crystal & symmetry & theory & remark & formation energy [eV/atom] \\
\hline
PdCu$_{2}$Al & P4/mmm & DFT-LDA & - & -0.43 \\
YCuSnSeS$_{2}$ & Cc & optB88-vdW & doubtful: it includes the strain energy of another functional's geometry & -1.17 \\
CoNi2Al & R-3m & r2SCAN+rVV10 & doubtful: it includes the strain energy of another functional's geometry & -0.10 \\
HgZn3Se4 & P-43m & r2SCAN meta-GGA & - & -0.68 \\
NaAgS & Cmme & HSE06 hybrid DFT & doubtful: it includes the strain energy of another functional's geometry & -0.70 \\
CdHg$_{4}$S$_{4}$Se & R3m & optB88-vdW & - & -0.26 \\
Ba$_{5}$SSe$_{4}$ & Immm & optPBE-vdW & - & -2.21 \\
TiIrRhPb & I$\bar{4}$m2 & vdW-DF3-opt2 & - & -0.31 \\